Simulation summary

r2SCAN on PBEsol geometries gives Cu₂₀Si₈₀ in amorphous form (melt-quenched) (remark: not fully relaxed; a learned potential made the glass) an approximate relative weight of Cu states in the projected DOS at EF of 39 % and an approximate relative weight of Si states in the projected DOS at EF of 61 %.